First-principles data

PBE+D3 run on wurtzite ZnS (P6₃mc, no. 186), (0001) in-plane biaxial strain of -2.4% finished: strain-induced change in total energy = 12.78 meV per atom, mean in-plane stress (negative in compression) = -4.095 GPa
PET-MAD-S 1.6 (machine-learned potential) run on La2OSe2 (P21/c), +0.8% biaxial strain in the (001) plane finished: strain-induced change in total energy = 0.914 meV per atom, mean in-plane stress (negative in compression) = 0.731 GPa
PBE+D3 run on rhombohedral Cd₂PI (R3m, no. 160), (0001) plane strained biaxially by -1.5%, remaining dimensions unchanged finished: strain-induced change in total energy = 4.965 meV per atom, mean in-plane stress (negative in compression) = -1.639 GPa
PET-OMat-S+D3(BJ) (machine-learned potential) run on YAl5N6 (P3m1), +3% biaxial strain in the (11-20) plane finished: strain-induced change in total energy = 22.16 meV per atom, mean in-plane stress (negative in compression) = 10.20 GPa
PET-OMat-S (machine-learned potential) run on cubic Ag₃CdNiSe₄ (P4̄3m, no. 215), [001] axis strained uniaxially by +1% finished: strain-induced change in total energy = 0.091 meV per atom, uniaxial stress (tension positive) = 0.100 GPa
LDA run on monoclinic SiO₂ (C2, no. 5), (001) in-plane biaxial strain of -1% finished: strain-induced change in total energy = 1.038 meV per atom, mean in-plane stress (negative in compression) = -0.991 GPa
PET-MAD-S 1.6 (machine-learned potential) run on monoclinic InGa₂AlAs₄ (Pm, no. 6), [010] axis strained uniaxially by +2.4% finished: strain-induced change in total energy = 4.074 meV per atom, uniaxial stress (tension positive) = 2.221 GPa
PET-OMAD-S (machine-learned potential) run on tetragonal ordered Mg₀.₅Zn₀.₅O (P4/mmm, no. 123), (001) in-plane biaxial strain of -0.75% finished: strain-induced change in total energy = 1.091 meV per atom, mean in-plane stress (negative in compression) = -2.391 GPa
PET-OMat-S (machine-learned potential) run on monoclinic Ba₃Ti₃O₈ (C2/m, no. 12), [100] axis strained uniaxially by +2% finished: strain-induced change in total energy = 3.113 meV per atom, uniaxial stress (tension positive) = 3.429 GPa
WC run on wurtzite LiF, (0001) plane strained biaxially by +2%, remaining dimensions unchanged finished: strain-induced change in total energy = 2.860 meV per atom, mean in-plane stress (negative in compression) = 2.301 GPa
LDA run on monoclinic ordered Sn₀.₅Si₀.₅O₂ (C2, no. 5), (010) in-plane biaxial strain of +3% finished: strain-induced change in total energy = 1.289 meV per atom, mean in-plane stress (negative in compression) = 0.633 GPa
GFN1-xTB (tight binding) run on fluorite-type CoSi2 (Fm-3m), -1.5% biaxial strain in the (111) plane finished: strain-induced change in total energy = 4.289 meV per atom, mean in-plane stress (negative in compression) = -3.451 GPa
PET-OMat-S (machine-learned potential) run on tetragonal Sr₂GaNbO₆ (P4/mmm, no. 123), +2.4% [100]/[001] shear strain finished: strain-induced change in total energy = 1.964 meV per atom, shear component of the stress tensor = 2.016 GPa
SCAN run on calcite-type ScBO₃, +3.6% [0001]/[11̄00] shear strain finished: strain-induced change in total energy = 3.878 meV per atom, shear component of the stress tensor = 2.956 GPa
PBEsol run on monoclinic Ge₂SiN₄ (P2₁/m, no. 11), [100] axis strained uniaxially by +2% finished: strain-induced change in total energy = 3.120 meV per atom, uniaxial stress (tension positive) = 4.588 GPa
GFN1-xTB (tight binding) run on monoclinic HfGeSi₄N₈ (Pm, no. 6), (001) in-plane biaxial strain of +2.4% finished: strain-induced change in total energy = 9.731 meV per atom, mean in-plane stress (negative in compression) = 5.060 GPa
PBEsol run on SnSb2S2Te2, sheet, +0.5% biaxial strain in its plane finished: strain-induced change in total energy = 0.293 meV per atom, mean normal membrane stress (tension positive) = 0.501 N/m
PET-OMAD-S+D3(BJ) (machine-learned potential) run on carobbiite (KF), [001] axis strained uniaxially by -2% finished: strain-induced change in total energy = 1.905 meV per atom, uniaxial stress (tension positive) = -1.784 GPa
r²SCAN run on monoclinic Ta₅NbN₃ (Cm, no. 8), (001) in-plane biaxial strain of +2% (remark: doubtful) finished: strain-induced change in total energy = 16.82 meV per atom
SevenNet-l3i5 (machine-learned potential) run on rhombohedral ordered Cd₀.₂Hg₀.₈S (R3m, no. 160), (0001) in-plane biaxial strain of -1.6% finished: strain-induced change in total energy = 3.428 meV per atom, mean in-plane stress (negative in compression) = -1.284 GPa
PBE run on rhombohedral ordered KCl₀.₅Br₀.₅ (R3̄m, no. 166), (0001) in-plane biaxial strain of +1.5% finished: strain-induced change in total energy = 1.123 meV per atom, mean in-plane stress (negative in compression) = 0.338 GPa
PET-MAD-S 1.6 (machine-learned potential) run on monoclinic Zn₂SnGeO₆ (C2/m, no. 12), [001] axis strained uniaxially by +1% finished: strain-induced change in total energy = 0.806 meV per atom, uniaxial stress (tension positive) = 2.320 GPa
PBEsol run on tetragonal TaAs (I4₁md, no. 109), (110) in-plane biaxial strain of +3% finished: strain-induced change in total energy = 37.96 meV per atom, mean in-plane stress (negative in compression) = 11.22 GPa
PET-OMat-S (machine-learned potential) run on monoclinic Ti₂IrPdSi₄ (Pm, no. 6), uniaxially strained by +1.5% along [010], zero transverse strain finished: strain-induced change in total energy = 2.484 meV per atom, uniaxial stress (tension positive) = 3.449 GPa
EAM (force field) run on trigonal CoPd (P3m1, no. 156), [11̄00] axis strained uniaxially by +1.5% finished: strain-induced change in total energy = 1.531 meV per atom, uniaxial stress (tension positive) = 2.474 GPa
LDA run on CdSiSeTe2 (R3m), -3.6% biaxial strain in the (0001) plane finished: strain-induced change in total energy = 23.88 meV per atom, mean in-plane stress (negative in compression) = -4.537 GPa
SevenNet-l3i5 (machine-learned potential) run on Ti3Al5 (Pmmm), +2% uniaxial strain along [100], other dimensions held finished: strain-induced change in total energy = 3.046 meV per atom, uniaxial stress (tension positive) = 3.005 GPa
CHGNet 0.3.0+D3(BJ) (machine-learned potential) run on trigonal InAsO₄ (P3₁21, no. 152), (0001) in-plane biaxial strain of +1.6% finished: strain-induced change in total energy = 1.496 meV per atom, mean in-plane stress (negative in compression) = 0.667 GPa
SevenNet-0 (machine-learned potential) run on PtNiSi (F-43m), -3% biaxial strain in the (110) plane finished: strain-induced change in total energy = 15.08 meV per atom, mean in-plane stress (negative in compression) = -6.241 GPa
PET-MAD-S 1.6 (machine-learned potential) run on B2 NiAl (Pm3̄m, no. 221), (111) in-plane biaxial strain of +1.5% finished: strain-induced change in total energy = 5.523 meV per atom, mean in-plane stress (negative in compression) = 4.913 GPa
PET-OMAD-S (machine-learned potential) run on orthorhombic ordered Hf₀.₅Zr₀.₅Si (Pmc2₁, no. 26), +1.2% [001]/[010] shear strain finished: strain-induced change in total energy = 0.777 meV per atom, shear component of the stress tensor = 1.178 GPa
TPSS run on PbO, sheet, +0.5% biaxial strain in its plane finished: strain-induced change in total energy = 0.228 meV per atom, mean normal membrane stress (tension positive) = 0.282 N/m